Simulation summary

At the GGA-PBEsol level, SnSiGe2 (space group Pmm2) shows a shear modulus (Hill average) of 40.26 GPa, a Young's modulus (Hill average) of 99.70 GPa, a Poisson's ratio (Hill average) of 0.238, a Vickers hardness (empirical estimate) of 6.080 GPa, a longitudinal speed of sound in a polycrystal of 4.897 km/s and a transverse speed of sound in a polycrystal of 2.871 km/s.

According to MACE-MPA-0 (machine-learned potential), ordered AlP0.875As0.125 (space group Pmm2) has a shear modulus (Hill average) of 43.63 GPa and a Young's modulus (Hill average) of 113.6 GPa.